Q: What does Stillinger-Weber (force field) give for ordered Hg0.2Zn0.8Te (space group No. 119) (shear strain of +3.6% between the [100] and [001] directions)?
A: The wavenumber of the lowest-lying optical phonon at the Brillouin zone centre (negative if imaginary) is 37.43 cm^-1.

Measurements on AlN (zincblende, F-43m) at ambient pressure find a band gap of 5.4 eV (0 K).
Q: What does DFT (LDA) give for AlN (aluminum nitride) (space group No. 216) (at a pressure of 6 GPa)?
A: The calculated band gap is 3.24 eV.

Q: What does hybrid DFT (HSE06) give for Au1 F1 Ra1 Se1 (space group No. 129) (-0.5% (110) biaxial strain)?
A: The strain along the (110) plane normal is 0.649 %.

Task: estimate the r2SCAN+SOC result for Cd3 Ga1 In2 P3 Se3 (space group No. 8).
Answer: effective mass of electrons 0.08 m0